Calculated properties

According to transition-state theory on rev-vdW-DF2//r²SCAN+rVV10, the etch step F2(g) → F (on a further Si) + F (on its neighbour Si and the site's own Ge), with the surface's Si-Ge (the named bond) parted (the first reaction of F2 near the Ge-Si back bond of (*Si)2(*SiF)GeF; Ge in place of the reacting Si atom) on Si(100)-(2×1), with one F on each dimer atom (1.18 nm² cell) (remark: r2SCAN+rVV10 missed its lab check on barriers; another bond may react more easily) has a log10 of the rate of crossing the barrier in s⁻¹ (from the gas at 1 Torr, per free site, 25 °C) of 4.0, a log10 of the rate of crossing the barrier in s⁻¹ (from the gas at 1 Torr, per free site, 250 °C) of 3.7 and a log10 of the rate of crossing the barrier in s⁻¹ (from the gas at 1 Torr, per free site, 600 °C) of 3.7.